Simulation summary

r²SCAN + spin-orbit coupling predicts that Ba8Bi4O17 (space group I4mm, no. 107) has a SOC-induced valence-band spin splitting of 0.00 meV, a valence-band spin-splitting coefficient α of 0.16 eV Å, a spin-splitting energy ΔE (CB) of 7 meV and a k-linear conduction-band spin-splitting coefficient of 0.23 eV Å.
r²SCAN+U gives Ba3Cr2TaO9 (space group Ama2, no. 40) a ⟨q_Bader⟩(Ba) of 1.60 e, a ⟨q_Bader⟩(Cr) of 1.94 e, a ⟨q_Bader⟩(Ta) of 2.96 e and a ⟨q_Bader⟩(O) of -1.29 e.
r2SCAN gives Sc2AlSi (space group Amm2) an interband ε2 at 0.5 eV of 48, an interband ε2 at 0.75 eV of 29, an interband ε2 at 1 eV of 16, an interband ε2 at 1.25 eV of 14, an interband ε2 at 1.5 eV of 14 and an interband ε2 at 2 eV of 15.
r2SCAN gives NbCo7 (space group Fm-3m, no. 225) a R at λ = 450 nm of 65 %, a R at λ = 550 nm of 58 %, a R at λ = 633 nm of 66 % and a R at λ = 650 nm of 66 %.
r2SCAN gives Mn2CoZnN (space group P4/mmm, no. 123) an interband ε2 at 0.5 eV of 46, an interband ε2 at 0.75 eV of 33, an interband ε2 at 1 eV of 21, an interband ε2 at 1.25 eV of 17, an interband ε2 at 1.5 eV of 16 and an interband ε2 at 2 eV of 16.
r²SCAN+rVV10 predicts that Cs3Rb3Te2Se4 (space group P-62m, no. 189) has a me* (∥ ab) of 47 m_e and a me* along c of 0.099 m_e.
r²SCAN+rVV10 shifted to the HSE06 gap gives C14H8O2N2Br2 (space group P-1, no. 2) a static refractive index n(0) of 2.07, an optical dielectric constant of 4.27, an optical constant n at 589 nm of 2.57, a zero-frequency electronic birefringence Δn(0) of 0.842, a Δn at 589 nm of 1.845 and a lowest photon energy with direct absorption coefficient α_dir ≥ 1 μm⁻¹ of 2.25 eV.
HSE06 gives Li2Cr(PO4)2 (space group Cc, no. 9) a max abs(m) in Cr atomic spheres of 1.71 μ_B.
r2SCAN predicts that Hf6ON (space group P-31c, no. 163) has a density of states at the Fermi energy of 0.61 per eV per atom.
r2SCAN gives SrAlSi (space group P63/mmc, no. 194) a ⟨q_Bader⟩(Sr) of 1.33 e, a ⟨q_Bader⟩(Al) of 1.14 e and a ⟨q_Bader⟩(Si) of -2.47 e.
r2SCAN predicts that Na3PtO4 (space group P2/c, no. 13) has a Pt-projected spin moment magnitude from a calculation with spin-orbit coupling of 0.22 μ_B and an O-projected spin moment magnitude from a calculation with spin-orbit coupling of 0.10 μ_B.
r2SCAN predicts that Cs4CaU3O12 (space group Im-3m, no. 229) has a principal EFG component Vzz at the Cs site of 5.90 ×10²¹ V/m², an EFG asymmetry parameter η at the Cs site of 0.00, a Cs quadrupolar coupling magnitude of 0.489 MHz, a maximum cesium nuclear quadrupole resonance (NQR) frequency of 0.105 MHz, a principal EFG component Vzz at the Ca site of 0.00 ×10²¹ V/m² and a principal EFG component Vzz at the U site of 27.2 ×10²¹ V/m².
r2SCAN predicts that CaScIn2 (space group P4/mmm) has an enthalpy of formation of -0.54 eV atom⁻¹.
r²SCAN+rVV10 predicts that C7H11NO3S (space group Cc, no. 9) has a modulus of elasticity in shear of 7.1 GPa, a modulus of elasticity in tension of 18.6 GPa, a ν of 0.30, a theoretical density of 1.67 g/cm^3, a bulk modulus (K) of 15.3 GPa and a Ranganathan–Ostoja-Starzewski anisotropy index of 1.6.
r2SCAN gives MgInSn2 (space group Cmcm, no. 63) a Fermi-level DOS projected onto In 5s orbitals (per eV per In atom) of 0.13, a Fermi-level DOS projected onto In 5p orbitals (per eV per In atom) of 0.37, a Fermi-level DOS projected onto Sn 5s orbitals (per eV per Sn atom) of 0.082 and a Fermi-level DOS projected onto Sn 5p orbitals (per eV per Sn atom) of 0.44.
r2SCAN predicts that SrPb2NpO6 (space group R3) has an E above hull of 81 meV atom⁻¹, a cohesive energy of 5.27 eV atom⁻¹, a theoretical density of 8.31 g/cm^3 and a formation energy with SOC of -2.349 eV atom⁻¹.
r²SCAN+rVV10 gives In2TaF8 (space group P-1) a C44 of 16.4 GPa, a C55 of 5.1 GPa, a C66 of 4.9 GPa, a C14 of -1.8 GPa, a C15 of 6.0 GPa and a C16 of 2.3 GPa.
r2SCAN gives RaYbSi4N7 (space group P63mc, no. 186) an Yb-projected spin moment magnitude from a calculation with spin-orbit coupling of 0.83 μ_B.
HSE06 predicts that Tl3ScPu2Se6 (space group C2/m, no. 12) has a calculated minimum vertical gap between the valence and conduction bands of 1.92 eV.
r²SCAN+rVV10 predicts that C4H2O4N2 (space group P21/c) has a C11 of 35.7 GPa, a C12 of 22.8 GPa, a C13 of 17.0 GPa, a C22 of 47.3 GPa, a C23 of 17.1 GPa and a C33 of 35.8 GPa.
r2SCAN gives CaLaPd4Ge2 (space group P-6m2, no. 187) a L* (CIELAB colour) of 68, a CIELAB red-green coordinate a* of 7, a b* value of 4 and a C* value in CIELAB color space of 8.
r2SCAN predicts that MgGa2S4 (space group I-4, no. 82) has a compression modulus of 44 GPa.
r²SCAN+rVV10 predicts that Ba3Ga2Se6 (space group C2/c, no. 15) has a ⟨q_Bader⟩(Ba) of 1.48 e, a ⟨q_Bader⟩(Ga) of 1.06 e and a ⟨q_Bader⟩(Se) of -1.09 e.
r2SCAN gives Pd2SnSb (space group P-6m2, no. 187) an average Bader volume of Pd of 19.1 Å³, an average Bader volume of Sn of 20.4 Å³ and an average Bader volume of Sb of 22.7 Å³.